First-principles data

crystal & symmetry & functional & average distance from Al to its 5 nearest neighbors [Å] \\
\hline
AlInPO5 & P1 & r2SCAN meta-GGA & 1.949 \\